Calculated properties

When an O atom (neighbours Ga at 1.84 Å (which has 4 O), Ga at 1.84 Å (3 O), Ga at 2.06 Å (6 O); 3.72 Å from the defect) at an O vacancy holding one H (charge 0; as H on metal; the missing O was bonded to 1 In and 2 Ga; nearest metals Ga at 2.0 Å, Ga at 2.3 Å, In at 2.4 Å, In at 2.7 Å and In at 3.5 Å) in amorphous In-Ga mixed oxide with a molar In-to-Ga ratio of 1:1 is calculated with HSE06 on r2SCAN geometries (remark: a learned potential made the glass; this form is never the stable one in HSE06), the net s spin on the atom (in its PAW sphere) is 0.005 electrons and the net p spin on the atom (in its PAW sphere) is 0.074 electrons. We ran DFT (r2SCAN) on an In atom (neighbours O at 2.04, 2.09, 2.09 and 2.20 Å; H at 2.08 Å; nearest metal In at 3.16 Å; 2.08 Å from the defect) at an O vacancy holding one H (charge 0; as H on metal; the missing O was bonded to 3 In; nearest metals In at 2.0 Å, In at 2.1 Å, Ga at 2.4 Å, In at 2.6 Å and Ga at 3.1 Å) in amorphous In-Ga-Zn oxide (In:Ga:Zn = 2:3:1) (remark: a learned potential made the glass; it may ionize in a larger cell; this form is never the stable one in HSE06) and found that its net s spin on the atom (in its PAW sphere) is 0.003 electrons, its net p spin on the atom (in its PAW sphere) is 0.002 electrons and its net d spin on the atom (in its PAW sphere) is 0.001 electrons. We ran DFT (r2SCAN) on an O atom (neighbours Ga at 1.87 Å (which has 5 O), Zn at 1.93 Å (4 O), Zn at 2.10 Å (4 O); 2.51 Å from the defect) at an O vacancy holding two H (charge +1; as two H on metals; the missing O was bonded to 2 Ga and 1 Zn; nearest metals Ga at 1.8 Å, Ga at 2.2 Å, Zn at 2.3 Å, Ga at 2.9 Å and Ga at 3.2 Å) in amorphous Ga-Zn mixed oxide with a molar Ga-to-Zn ratio of 5:1 (remark: a learned potential made the glass; the structure isn't a minimum in HSE06; this form is never the stable one in HSE06) and found that its net s spin on the atom (in its PAW sphere) is 0.002 electrons and its net p spin on the atom (in its PAW sphere) is 0.060 electrons. When an O atom (neighbours Ga at 1.82 Å (which has 3 O), Ga at 1.88 Å (4 O), Ga at 2.00 Å (5 O); 1.69 Å from the defect) at an O vacancy holding one H (charge 0; as H on metal; the missing O was bonded to 3 Ga; nearest metals Ga at 1.9 Å, Ga at 1.9 Å, Ga at 2.5 Å, Ga at 3.3 Å and Ga at 3.5 Å) in amorphous In-Ga mixed oxide with a molar In-to-Ga ratio of 1:5 is calculated with HSE06 on r2SCAN geometries (remark: a learned potential made the glass; this form is never the stable one in HSE06), the net s spin on the atom (in its PAW sphere) is 0.008 electrons and the net p spin on the atom (in its PAW sphere) is 0.075 electrons. We ran DFT (r2SCAN) on an O atom (neighbours Ga at 1.95 Å (which has 3 O), Zn at 1.97 Å (4 O), Zn at 1.99 Å (4 O), Zn at 2.03 Å (3 O); 2.3 Å from the defect) at an O vacancy with one H 2.1 Å away (charge 0; as H on metal; the missing O was bonded to 1 Ga and 3 Zn; the metals nearest to the vacant site are Ga at 1.7 Å, Zn at 2.1 Å, Zn at 2.4 Å, Zn at 2.4 Å and Zn at 3.3 Å) in amorphous Ga-Zn oxide (Ga:Zn = 1:2) (remark: a learned potential made the glass; it may ionize in a larger cell; this form is never the stable one in HSE06) and found that its net s spin on the atom (in its PAW sphere) is 0.011 electrons and its net p spin on the atom (in its PAW sphere) is 0.045 electrons. When an In atom (neighbours O at 2.11, 2.18, 2.20, 2.21, 2.25 and 2.64 Å; nearest metal Zn at 3.24 Å; 3.97 Å from the defect) at an O vacancy with one H 2.3 Å away (charge 0; as H on metal; the missing O was bonded to 4 In; the metals nearest to the vacant site are In at 1.9 Å, In at 2.3 Å, In at 2.6 Å, In at 2.8 Å and In at 3.5 Å) in amorphous In-Ga-Zn oxide (In:Ga:Zn = 2:1:1) is calculated with HSE06 on r2SCAN geometries (remark: a learned potential made the glass; this form is never the stable one in HSE06), the net s spin on the atom (in its PAW sphere) is 0.002 electrons, the net p spin on the atom (in its PAW sphere) is 0.001 electrons and the net d spin on the atom (in its PAW sphere) is 0.000 electrons. We ran LAK on r2SCAN geometries on a Zn atom (neighbours O at 1.90, 1.93 and 2.01 Å; nearest metal Ga at 3.18 Å; 2.15 Å from the defect) at an O vacancy holding one H (charge 0; as H on metal; the missing O was bonded to 1 In, 1 Ga and 1 Zn; nearest metals Ga at 1.8 Å, Zn at 2.2 Å, In at 2.5 Å, Zn at 3.2 Å and Ga at 3.2 Å) in amorphous In-Ga-Zn oxide (In:Ga:Zn = 1:2:1) (remark: a learned potential made the glass; this form is never the stable one in HSE06) and found that its net s spin on the atom (in its PAW sphere) is 0.007 electrons, its net p spin on the atom (in its PAW sphere) is 0.013 electrons and its net d spin on the atom (in its PAW sphere) is 0.011 electrons. When an O atom (neighbours Ga at 1.83 Å (which has 4 O), In at 2.16 Å (5 O), In at 2.33 Å (6 O), In at 2.44 Å (5 O); 3.4 Å from the defect) at an O vacancy with one H 2.1 Å away (charge 0; as H on metal; the missing O was bonded to 2 In and 1 Zn; the metals nearest to the vacant site are In at 2.1 Å, In at 2.1 Å, Zn at 2.4 Å, Zn at 3.6 Å and Zn at 3.6 Å) in low-density amorphous InGaZnO4 (5.53 g/cm³) is calculated with LAK on r2SCAN geometries (remark: a learned potential made the glass; the structure isn't a minimum in HSE06; it may ionize in a larger cell; this form is never the stable one in HSE06), the net s spin on the atom (in its PAW sphere) is 0.005 electrons and the net p spin on the atom (in its PAW sphere) is 0.031 electrons.